Compound & Symmetry & Theory & Result \\
\hline
HZO & #65 & r2SCAN & average partial charge on hafnium by Bader partitioning 2.75 e; average partial charge on zirconium by Bader partitioning 2.71 e; average partial charge on oxygen by Bader partitioning -1.37 e \\
Ni8MnMg3 & #160 & r2SCAN & average partial charge on magnesium by Bader partitioning 1.60 e; average partial charge on manganese by Bader partitioning 0.61 e; average partial charge on nickel by Bader partitioning -0.68 e \\
PaLaRb2Se4 & #10 & r2SCAN+rVV10 & average partial charge on rubidium by Bader partitioning 0.78 e; average partial charge on lanthanum by Bader partitioning 1.80 e; average partial charge on protactinium by Bader partitioning 1.94 e; average partial charge on selenium by Bader partitioning -1.33 e \\
NiCoAs4 & #10 & r2SCAN & average partial charge on cobalt by Bader partitioning 0.13 e; average partial charge on nickel by Bader partitioning 0.09 e; average partial charge on arsenic by Bader partitioning -0.06 e \\